According to r2SCAN+rVV10//rev-vdW-DF2, solid Pb(C9H16NS2)2 (C9H16NS2 has SMILES CCN(C(=S)[S-])C1CCCCC1) (molecular crystal, space group P-1, 2 formula units per primitive cell) (remark: the same calculation in rev-vdW-DF2 missed its lab check on differences between like compounds; melting and decomposition are ignored) has a decimal logarithm of the saturated vapour pressure in Pa at 25 °C of -15.5, a decimal logarithm of the saturated vapour pressure in Pa at 275 °C of 0.3, a decimal logarithm of the saturated vapour pressure in Pa at 325 °C of 1.8, a decimal logarithm of the saturated vapour pressure in Pa at 375 °C of 3.2 and a sublimation point at 1 Torr of 608 K. At the rev-vdW-DF2 level, solid Sn3(Me)6S3 (molecular crystal, space group P43212, 4 formula units per primitive cell) (remark: this method missed its lab check on differences between like compounds; melting and decomposition are ignored; this method overstates metal-organics' vapor pressures, on average over tenfold; this functional's sublimation energies depend on the pseudopotentials) shows a decimal logarithm of the saturated vapour pressure in Pa at 25 °C of -2.4, a decimal logarithm of the saturated vapour pressure in Pa at 75 °C of 0.4, a decimal logarithm of the saturated vapour pressure in Pa at 125 °C of 2.5, a decimal logarithm of the saturated vapour pressure in Pa at 175 °C of 4.2 and a sublimation point at 1 Torr of 387 K.